Calculated properties

Task: estimate the HSE06 result for the complex formed by a C-site vacancy and Si-site As in 4H-SiC (4H polytype, charge 0, spin 1/2, on the hexagonal site of Si and the quasi-cubic site of C, about Cs symmetry, nucleus: Si with 3 C at 1.87 to 1.98 Å, 3.04 Å from the atom with the most spin, mean of 2 alike) (remark: the isotropic part lacks core polarization).
Answer: principal ²⁹Si hyperfine value (smallest in size) -24.1 MHz, principal ²⁹Si hyperfine value (middle in size) -28.8 MHz and principal ²⁹Si hyperfine value (largest in size) -43.6 MHz

Task: estimate the HSE06 result for the complex formed by interstitial C and substitutional Sn in diamond cubic Si (Fd-3m) (charge +1, spin 1/2, about Cs symmetry, nucleus: Si with 1 C at 1.83 Å, 3 Si at 2.33 to 2.65 Å and 1 Sn at 2.70 Å, 1.83 Å from the atom with the most spin) (remark: sensitive to the k-mesh; rough, as it's sensitive to the k-mesh; the isotropic part lacks core polarization).
Answer: principal ²⁹Si hyperfine value (smallest in size) 37.3 MHz, principal ²⁹Si hyperfine value (middle in size) 39.4 MHz and principal ²⁹Si hyperfine value (largest in size) 40.6 MHz

Task: estimate the HSE06 result for Si-site C in beta-Si₃N₄ (P6₃/m) (charge -1, spin 1/2, about C1 symmetry, nucleus: Si with 4 N at 1.72 to 1.75 Å, 2.72 Å from the atom with the most spin) (remark: this charge is never the stable one; the isotropic part lacks core polarization).
Answer: principal ²⁹Si hyperfine value (smallest in size) -45.5 MHz, principal ²⁹Si hyperfine value (middle in size) -46.0 MHz and principal ²⁹Si hyperfine value (largest in size) -52.9 MHz

Q: What does HSE06 give for As on Si's site next to interstitial O in α-quartz SiO2 (P3221) (charge 0, spin 1/2, about C1 symmetry, nucleus: Si with 4 O at 1.61 to 1.62 Å, 3.02 Å from the atom with the most spin) (remark: the isotropic part lacks core polarization)?
A: The principal ²⁹Si hyperfine value (smallest in size) is 0.50 MHz, the principal ²⁹Si hyperfine value (middle in size) is 0.55 MHz and the principal ²⁹Si hyperfine value (largest in size) is -0.87 MHz.